formula & symmetry & case & functional & calculated band gap E$_{g}$ [eV] \\
\hline
SnCo$_{2}$Ge & P2$_{1}$/c & (010) facet, slab thickness = 9.4 Å & MS-B86bl & 0.00 \\